We ran LAK on r2SCAN geometries on a Zn atom (bonded to 3 O; 2.97 Å from the defect) at interstitial H (charge +1; as a hydroxyl; nearest metals Ga at 2.5 Å, In at 2.7 Å, Zn at 3.0 Å, In at 3.2 Å and Ga at 3.6 Å) in melt-quenched amorphous InGaZnO4 (quench rate 270 K/ps) (remark: such values missed their lab check; a learned potential made the glass) and found that its C_Q(⁶⁷Zn) is 48.5 MHz.